Computed values

formula  space group  theory  remark  enthalpy of mixing ΔH_mix from the Pm end members Cd₂Hg₂S₃Se and Zn₂Hg₂S₃Se [meV atom⁻¹]
ZnCdHg₂S₃Se  Pm, #6  Hartree-Fock  doubtful: it includes the strain energy of another functional's geometry  2.558